## Sn2GeSeTe2 (P3m1)
SCAN results
remark: doubtful: it includes the strain energy of another functional's geometry
formation energy: -0.20 eV/atom

## (11-20) CoAgAl surface (P3m1), 4.2 Å film
PBE results
theoretical band gap: 0.00 eV

## BaPbCaWO6 (I-4)
r²SCAN+rVV10 results
formation energy: -2.67 eV/atom

## Sb2S2Te (C2/m)
r²SCAN+rVV10 results
theoretical band gap: 0.89 eV

## (110) Hf3CN2 surface (I4/mmm), 11.4 Å film
PBE results
mean distance to the nearest neighbour: 2.225 Å
distance between the film's outermost nuclei: 9.331 Å
shortest distance between two atoms: 2.150 Å

## alpha-As2Te3 (C2/m), sheet, 2 layers
r2SCAN results
electron affinity: 4.21 eV

## rock-salt TiN (Fm-3m), (110) surface, 8.9 Å film
PBEsol results
mean distance to the nearest neighbour: 2.032 Å
distance between the film's outermost nuclei: 7.375 Å
shortest distance between two atoms: 1.976 Å

## wurtzite tin carbide, Ga_Sn, under -0.75% of biaxial strain in the (0001) plane, 1 in 18
PBE results
lattice constant a: 3.564 Å
lattice constant c: 5.872 Å
mean distance from the doped site to its 4 nearest neighbours: 2.093 Å
change in volume per atom: -0.384 %

## aluminum arsenide (AlAs), (110) surface plane, 6.0 Å film
PBE results
ionization energy: 5.23 eV
experimental value: AlAs (F-43m): ionisation energy = 6 eV

## In2Ga3AlP6 (Pm)
PBE results
mean electron effective mass: 0.10 m_e

## orthorhombic tridymite (silicon dioxide) (C222_1), (110) surface plane, 13.2 Å film
PBE results
electron affinity: 4.94 eV
experimental value: SiO2 (phase not stated): electron affinity = 0.9 eV

## SrPbZrTiO6 (I-4)
r2SCAN results
remark: doubtful
mean electron effective mass: 0.84 m_e